Simulation summary

Formula; Symmetry; System; Functional; Remark; Result
Al2SnWO8; Cm, monoclinic; neutral Al interstitial, 36-atom cell, μ_i = μ_i(pure element); LDA; doubtful: it includes the strain energy of another functional's geometry; formation energy -3.65 eV
SrCoTeO5; C2/c, monoclinic; (010)-oriented surface, film thickness 9.4 Å; HISS; -; calculated band gap 3.67 eV